Simulation summary

transition-state theory on r2SCAN+rVV10 gives bis(cyclopentadienyl)dihydridomolybdenum adsorbed on a full inhibitor layer of bis(dimethylamino)dimethylsilane (bound by SiMe2(NMe2)2 + H* → SiC4H12N* + C2H7N; 1.8 per nm²), less one molecule per cell, on amorphous Al2O3 surface with an OH density of 7.2 nm⁻² (lateral cell area 1.11 nm², under 10 Pa of gas) (remark: not checked against measurements; one patch of a glass that a learned potential made; the slab has a lower form; with estimated vibrations) a log10 of the equilibrium fractional coverage by the intact molecule, ignoring reactions (250 °C) of -3.2. transition-state theory on optB88-vdW//r2SCAN+rVV10 predicts that CF3C2H4SH adsorbed on bare W(110) surface (lateral cell area 1.13 nm², under 10 Pa of gas) (remark: not checked against measurements) has a log10 of the equilibrium fractional coverage by the intact molecule, ignoring reactions (250 °C) of -0.1. transition-state theory on optB88-vdW//r2SCAN+rVV10 predicts that tricarbonyl(trimethylenemethane)ruthenium adsorbed on a full inhibitor layer of dichlorodimethylsilane (bound by SiMe2Cl2 + H* → SiC2H6Cl* + HCl; 2.6 per nm²), less one molecule per cell, on amorphous Si3N4 with 4.3 NH2 and 4.3 NH per 100 Å² of surface (lateral cell area 1.16 nm², under 10 Pa of gas) (remark: not checked against measurements; one patch of a glass that a learned potential made; the slab has a lower form; with estimated vibrations) has a log10 of the equilibrium fractional coverage by the intact molecule, ignoring reactions (250 °C) of -6.8. transition-state theory on HSE06-D3(BJ)//r2SCAN+rVV10 predicts that HfCl4 adsorbed on a full inhibitor layer of benzotriazole (bound by benzotriazole + OH* → C6H4N3* + H2O; 2.1 per nm²), less one molecule per cell, on amorphous SiO2 surface with an OH density of 4.1 nm⁻² (lateral cell area 1.45 nm², under 10 Pa of gas) (remark: not checked against measurements; one patch of a glass that a learned potential made; the reference layer relaxed to a lower form; the slab has a lower form; with estimated vibrations) has a log10 of the equilibrium fractional coverage by the intact molecule, ignoring reactions (250 °C) of -0.1. transition-state theory on rev-vdW-DF2//r2SCAN+rVV10 predicts that 1,3-dimethylimidazol-2-ylidene adsorbed on bare TiN(100) (1.16 nm² cell, gas at 10 Pa) (remark: not checked against measurements) has a log10 of the equilibrium fractional coverage by the intact molecule, ignoring reactions (250 °C) of -0.9. transition-state theory on optB88-vdW//r2SCAN+rVV10 predicts that (2,4-dimethylpentadienyl)(ethylcyclopentadienyl)ruthenium adsorbed on a full inhibitor layer of acetic acid (bound by AcOH → C2H3O2* + ½ H2; 7.6 per nm²) on bare Ru(0001) surface (lateral cell area 1.57 nm², under 10 Pa of gas) (remark: not checked against measurements; with estimated vibrations) has a log10 of the equilibrium fractional coverage by the intact molecule, ignoring reactions (250 °C) of -9.7. transition-state theory on r2SCAN+rVV10 predicts that GaCl3 adsorbed on a full inhibitor layer of aniline (bound by aniline → C6H6N* + ½ H2; 2.6 per nm²), less one molecule per cell, on bare Mo(110) surface (lateral cell area 1.54 nm², under 10 Pa of gas) (remark: not checked against measurements; with estimated vibrations) has a log10 of the equilibrium fractional coverage by the intact molecule, ignoring reactions (250 °C) of 0.0. transition-state theory on rev-vdW-DF2//r2SCAN+rVV10 predicts that Hf(NO3)4 adsorbed on amorphous HfO2 surface with an OH density of 6.7 nm⁻² (lateral cell area 1.19 nm², under 10 Pa of gas) (remark: not checked against measurements; a lower, reacted state exists; one patch of a glass that a learned potential made) has a log10 of the equilibrium fractional coverage by the intact molecule, ignoring reactions (250 °C) of 0.0. transition-state theory on r2SCAN+rVV10 gives HfCl4 adsorbed on a full inhibitor layer of ethanol (bound by EtOH → C2H5O* + ½ H2; 4.7 per nm²), less one molecule per cell, on bare Cu(111) surface (lateral cell area 1.48 nm², under 10 Pa of gas) (remark: not checked against measurements; includes a rearrangement of the surface; the inhibitors move aside, over an unknown barrier; with estimated vibrations) a log10 of the equilibrium fractional coverage by the intact molecule, ignoring reactions (250 °C) of 0.0. transition-state theory on rev-vdW-DF2//r2SCAN+rVV10 gives MoCl5 adsorbed on hydroxylated (-111) surface of monoclinic ZrO2, with 4.5 bridging OH groups per nm² (lateral cell area 1.33 nm², under 10 Pa of gas) (remark: not checked against measurements; includes a rearrangement of the surface) a log10 of the equilibrium fractional coverage by the intact molecule, ignoring reactions (250 °C) of 0.0.